Computed values

Calculations on an adatom of P on free-standing monolayer h-BN with r2SCAN+rVV10 yield a favored charge state with the Fermi energy at the gap centre of 0.00 e. Calculations on titanium adatom on a free-standing trigonal-prismatic (2H) WTe2 monolayer with r2SCAN+rVV10 yield a favored charge state with the Fermi energy at the gap centre of 0.00 e. Calculations on interstitial S inside the layer of free-standing monolayer TiS3 with dielectric-dependent range-separated hybrid r2SCAN yield a favored charge state with the Fermi energy at the gap centre of 0.00 e, a q_max (stable charge states) of 1 e and a minimum stable charge state of 0.00 e. With hybrid DFT (HSE06), we obtain for W on S's site in free-standing monolayer WS2 (2H) under 2% biaxial compression a favored charge state with the Fermi energy at the gap centre of 0.00 e, a q_max (stable charge states) of 1 e and a minimum stable charge state of -1 e. Calculations on Pd on W's site in free-standing monolayer 2H-WSe2 with hybrid DFT (HSE06) yield a favored charge state with the Fermi energy at the gap centre of 0.00 e, a q_max (stable charge states) of 1 e and a minimum stable charge state of -1 e. Calculations on a V_Se+V_Se pair on adjacent sites of one surface sublayer in unsupported monolayer 1T-PtSe2 with r2SCAN+rVV10 yield a favored charge state with the Fermi energy at the gap centre of 0.00 e. With dielectric-dependent range-separated hybrid r2SCAN, we obtain for Cu_Mo point defect in suspended monolayer 2H-MoS2 a favored charge state with the Fermi energy at the gap centre of 0.00 e, a q_max (stable charge states) of 1 e and a minimum stable charge state of -1 e. Calculations on substitutional defect W_Hf in an unsupported 1T-HfS2 sheet one monolayer thick with r2SCAN+rVV10 yield a favored charge state with the Fermi energy at the gap centre of 0.00 e. Calculations on free-standing 2H-phase MoSe2 monolayer with one Se atom replaced by NH with hybrid DFT (HSE06) yield a favored charge state with the Fermi energy at the gap centre of 0.00 e and an only stable charge state of 0.00 e. Calculations on CH_S in free-standing monolayer 1T-SnS2 with r2SCAN+rVV10 (remark: a further charge may be stable) yield a favored charge state with the Fermi energy at the gap centre of -1 e. With rev-vdW-DF2, we obtain for substitutional defect Pt_S in an unsupported 1T-PtS2 sheet one monolayer thick a favored charge state with the Fermi energy at the gap centre of 0.00 e. With rev-vdW-DF2, we obtain for substitutional Bi on the P site in freestanding single-layer black phosphorus a favored charge state with the Fermi energy at the gap centre of 0.00 e. Calculations on P_Mo point defect in suspended monolayer 2H-MoTe2 with dielectric-dependent range-separated hybrid r2SCAN yield a favored charge state with the Fermi energy at the gap centre of 0.00 e, a q_max (stable charge states) of 1 e and a minimum stable charge state of -1 e. With rev-vdW-DF2, we obtain for substrate-free 1L-InSe with one adsorbed Ti atom a favored charge state with the Fermi energy at the gap centre of 0.00 e. With rev-vdW-DF2, we obtain for S at the Ge site of monolayer GeS in its puckered, phosphorene-type phase (free-standing) a favored charge state with the Fermi energy at the gap centre of 0.00 e. Calculations on substitutional Mo on the W site of freestanding single-layer Janus WSSe (2H phase) with hybrid DFT (HSE06) yield a favored charge state with the Fermi energy at the gap centre of 0.00 e and an only stable charge state of 0.00 e. With hybrid DFT (HSE06), we obtain for a vacancy of S in free-standing monolayer PdS2 (pentagonal) a favored charge state with the Fermi energy at the gap centre of 0.00 e, a q_max (stable charge states) of 0.00 e and a minimum stable charge state of -1 e. Calculations on substitutional defect As_Se in an unsupported 1T-ZrSe2 sheet one monolayer thick with rev-vdW-DF2 yield a favored charge state with the Fermi energy at the gap centre of -1 e. Calculations on substitutional defect Al_Sn in an unsupported 1T-SnSe2 sheet one monolayer thick with dielectric-dependent range-separated hybrid r2SCAN (remark: a charge is only barely stable) yield a favored charge state with the Fermi energy at the gap centre of -1 e, a q_max (stable charge states) of 2 e and a minimum stable charge state of -1 e.